Simulation summary

* Li3K in #225: PBEsol (remark: doubtful: the cell and its end members may not have kept one structure) ΔE_mix vs. Im-3m K and Im-3m Li 167.1 meV atom⁻¹